Compound & Symmetry & System & Method & Remark & Effective activation energy at 300 °C of diffusion by the Nb vacancy, formation plus migration (along c) [eV] & Effective activation energy at 300 °C of diffusion by the Si antisite-vacancy pair, formation plus migration (along c) [eV] & Effective activation energy at 300 °C of diffusion by the divacancy, formation plus migration (along c) [eV] \\
\hline
NbSi2 & P6222 & 0.2 at.% excess Nb & r²SCAN + dilute-defect thermodynamics & this method missed its lab check on diffusion in compounds; a lower path may exist & 9.35 & 14.98 & 8.23 \\